Simulation summary

| compound | symmetry | case | functional | remark | transverse speed of sound in a polycrystal [km/s] | elastic Debye temperature [K] | measured |
|---|---|---|---|---|---|---|---|
| VPdCoNi | Pmmm | - | PBEsol | - | 3.571 | 520.8 | - |
| monoclinic Ni2BC | Cc, no. 9 | - | PET-OMat-S (machine-learned potential) | - | 2.551 | 420.7 | - |
| rhombohedral Ti-W-Co-Cu compound TiWCo9Cu | R3m, no. 160 | - | PBEsol | - | 3.150 | 471.0 | - |
| BaFeNiP2 | F222 | - | PBEsol | - | 2.933 | 373.3 | - |
| monoclinic SbNO | Cc, no. 9 | - | AM05 | doubtful: it relaxed to a cell whose proportions differ from the given one's by over 8% | 1.504 | 184.6 | - |
| orthorhombic barium scandium aluminum oxide (Ba3ScAlO6) | Cmmm, no. 65 | - | SevenNet-l3i5 (machine-learned potential) | - | 2.994 | 392.6 | - |
| rhombohedral Mn4MgS3Se2 | R3m, no. 160 | - | PBEsol | not the ground state | 1.968 | 232.9 | - |
| CoRuAl | P3m1 | - | PBEsol | - | 3.537 | 500.0 | - |
| orthorhombic copper thallium aluminum selenide (Cu2TlAlSe4) | Aem2, no. 39 | - | MACE-MPA-0 (machine-learned potential) | - | 1.712 | 197.3 | - |
| hexagonal Ca-Cu-Bi compound CaCuBi | P63mc, no. 186 | - | SOGGA | - | 2.209 | 257.3 | - |
| orthorhombic Cu3AsS3Se | Amm2, no. 38 | - | PET-OMat-S (machine-learned potential) | - | 2.424 | 300.8 | - |
| MgLi2SiS2Se2 | Pm | Pm order with 58% unlike pairs | PET-MAD-S 1.6 (machine-learned potential) | - | 2.657 | 317.2 | - |
| AuCu3-type In3U | - | - | r2SCAN | - | 2.136 | 241.6 | Debye temperature 174 K (AuCu3 type, powder, 0 K, calorimetric, approximate, not corrected for antiferromagnetic contribution, low-temperature specific heat) |
| U2AsN2 | P-3m1 | - | r2SCAN | - | 2.694 | 343.7 | - |
| tetragonal Cr-Pt-Zn compound CrPt4Zn | P4/mmm, no. 123 | - | PBEsol | not the ground state | 2.447 | 338.4 | - |
| PbBiAsO5 | P-1 | - | r2SCAN | - | 1.771 | 230.9 | - |